Simulation summary

[SCAN] hexagonal HfSb [P63/mmc, #194]: average DOS within approximately ±0.2 eV of the Fermi level = 0.352 states/eV per atom
[PBEsol] monoclinic MoScCa2O6 [C2/m, #12] (remark: doubtful): net spin moment = 0.02 μB/atom